DFT results

Q: What does PBEsol give for rubidium bismuth chloride (Rb3BiCl6) (space group #225)?
A: The atomic volume is 37.4 Å3/atom.

Q: What does LDA give for Cd5S2Se2Te (space group #119) (+1.5% (100) biaxial strain)?
A: The atomic volume is 27.5 Å3/atom.